Calculated properties

Formula & Space group & Method & Result \\
\hline
As$_2$Ga$_3$InSb$_2$ & C2 & r2SCAN+rVV10 & bulk modulus 61 GPa \\
Cd$_2$Cr$_3$IrS$_8$ & P4$_3$32 & r2SCAN & largest atomic moment 2.79 μB; magnetisation 0.39 T; lead of parallel spins over the best other order 3 meV per magnetic atom \\
Fe6GaGe & Fm-3m & r2SCAN & largest atomic moment 2.65 μB; magnetisation 1.79 T; size of the spin polarisation at Fermi level 8 %; lead of parallel spins over the best other order 158 meV per magnetic atom \\
Sb$_2$Sn & P$\bar{3}$m1 & r2SCAN+rVV10 & volume 29.5 Å³/atom \\
GeMn$_2$Te & Ima2 & r2SCAN & formation energy -0.10 eV/atom \\
AsSe$_2$(001) slab & C2 & band alignment in G0W0 (on r2SCAN's bands) & ionisation energy by G0W0 5.56 eV; electron affinity by G0W0 4.33 eV; barrier for holes from CdTe by G0W0 at the most stable face -0.73 eV; limiting barrier from CdTe by G0W0 -0.73 eV; barrier for electrons from CdTe by G0W0 at the most stable face 0.15 eV \\
Mg$_{10}$O$_{13}$V$_2$ & P$\bar{1}$ & HSE06 & theoretical least direct gap 3.13 eV \\
aluminum monoselenide & P6$_3$/mmc & HSE06+D3 & theoretical band gap 1.62 eV \\
Gd$_4$IrTe$_3$ & R$\bar{3}$m & r2SCAN+rVV10 & magnetic moment 0.00 μB/atom \\
K2TiO3 & Cmcm & r2SCAN+rVV10 & theoretical band gap 3.95 eV \\
Na5Au3Hf4O12 & C2/m & an optimally tuned hybrid (PBE-based, with a spin-orbit correction) & theoretical excess of the least direct gap over the band gap, by the optimally tuned hybrid 0.00 eV \\
B$_2$FNO & Cmcm & DD-r2SCANH & excess of the least direct gap over the band gap by DD-r2SCANH 0.10 eV \\